[MACE-MPA-0 (machine-learned potential)] MnCr2PbSe6 (R3, no. 146): bulk modulus = 53 GPa
[DFT (r2SCAN)] Pd5AuBi4 (Immm, no. 71), shear strain of +0.75% between the [010] and [001] directions: mean distance to the nearest neighbour = 2.804 Å, shortest distance from Bi to its first shell of neighbours = 2.793 Å, longest distance from Bi to its first shell of neighbours = 3.027 Å
[PET-MAD-S 1.6 (machine-learned potential)] Pb2SiGe2 (Cm, no. 8), ε_[100] = -1%, uniaxial: energy relative to the unstrained cell = 0.651 meV/atom, uniaxial stress, positive in tension = -0.711 GPa
[MACE-MPA-0+D3(BJ) (machine-learned potential)] LaAlS3 (R-3c, no. 167) (remark: doubtful: the cell is unstable against strain in DFT): bulk modulus = 101 GPa
[hybrid DFT (HSE06)] hanawaltite (Hg7O3Cl2), +1% equibiaxial strain in (001) (remark: without LO-TO splitting): top optical phonon = 569 cm⁻¹
[DFT (PBEsol)] MnPdSb4 (P2/m, no. 10), magnetic moments in a 90° spiral: lattice constant a = 5.807 Å, lattice constant b = 3.345 Å, lattice constant c = 6.620 Å, density = 8.375 g/cm³, mean distance to the nearest neighbour = 2.579 Å
[DFT (PBEsol)] Ta2HfVC3 (Cm, no. 8): energy of formation = -0.71 eV per atom
[rev-vdW-DF2] YAgPb (P6_3/mmc, no. 194): energy of formation = -0.40 eV per atom
[RPA@r2SCAN] TiMoCo6 (Fm-3m, no. 225): energy of formation = -0.06 eV per atom
[SCAN] LiMgFeO3 (Imm2, no. 44), +1.5% strain along [001], no Poisson relaxation: net moment = 0.00 μB per atom
[DFT (r2SCAN)] ZrIr7 (Fm-3m), +2% uniaxial strain along [110], other dimensions held: density of states within about 0.2 eV of the Fermi level = 0.723 states/eV per atom, energy relative to the unstrained cell = 10.67 meV/atom, uniaxial stress, positive in tension = 11.17 GPa
[hybrid DFT (HSE06)] Cd2HgTe3 (P3m1, no. 156): calculated smallest direct gap = 0.485 eV
[DFT (LDA)] TmCd3 (Pm-3m, no. 221): net moment = 0.31 μB per atom
[DFT (r2SCAN)] In3Al2GaN5As (Cm, no. 8), ε_[010] = -0.5%, uniaxial: longest distance from Ga to its first shell of neighbours = 2.321 Å, mean transverse strain = 0.130 %
[rev-vdW-DF2] C2H4FNS (P-1, no. 2): calculated band gap = 2.59 eV
[rev-vdW-DF2] Zr2Pt3S5Se5 (P3m1, no. 156): volume = 21.1 Å³ per atom